First-principles data

amorphous InGaZnO4 generated with a cooling rate of 3 K/ps, O atom (neighbours Ga at 1.86 Å (which has 4 O), Zn at 2.02 Å (4 O), Zn at 2.08 Å (4 O), Zn at 2.17 Å (4 O); 2.56 Å from the defect) at an O vacancy (charge +2; the missing O was bonded to 1 In and 2 Ga; nearest metals Ga at 2.4 Å, Zn at 2.7 Å, Ga at 2.7 Å, In at 2.8 Å and Zn at 2.8 Å) by r2SCAN with a full core hole (remark: such values missed their lab check; a learned potential made the glass) -> shift of the onset of the O K-edge absorption (relative to the same atom without the defect) -0.39 eV, shift of the centroid of the O K-edge absorption (relative to the same atom without the defect) -0.06 eV